First-principles data

Sn2S3Se [Ima2], (001)-plane biaxial strain: -3%
functional: DFT (PBEsol)
lowest zone-center optical phonon frequency (negative if imaginary): 49.18 cm-1
lattice thermal conductivity (κxx + κyy + κzz)/3 at room temperature: 5.149 W/m-K
direction-averaged lattice contribution to the thermal conductivity at room temperature with every element isotopically pure: 5.223 W/m-K